{"compound": "orthorhombic In3Al2As2Sb3", "space_group": "Imm2", "system": "(100) facet, 4.4 Å thin film", "method": "PBE", "calculated minimum direct band gap [eV]": 0.910}
{"compound": "tetragonal TiHfCN", "space_group": "P4/mmm", "system": "(110) facet, 6.7 Å thin film", "method": "PBE", "average nearest-neighbor distance ⟨d_NN⟩ [Å]": 2.167, "z_max − z_min of the slab's atomic positions [Å]": 4.501, "minimum distance between any two atoms [Å]": 2.069}
{"compound": "L12 MgAg3", "system": "(111) facet, 9.4 Å thin film", "method": "r2SCAN+D4", "remark": "doubtful: it includes the strain energy of another functional's geometry", "surface energy σ [J/m2]": 1.07}
{"compound": "monoclinic ordered Ge0.2Si0.8", "space_group": "Cm", "system": "neutral vacant Si site (Vac_Si) (site 7 of 8), 30-atom supercell", "method": "PBE", "remark": "doubtful: the moment doesn't fit the electron count, so bands are partly filled on this k-mesh", "total spin moment per cell [μB]": 0.517, "maximum site-projected spin moment [μB]": 0.107}